When Ni9InSn2 in P4/mmm is calculated with r2SCAN meta-GGA, the density of states at the Fermi level with spin-orbit coupling is 0.66 per eV per atom.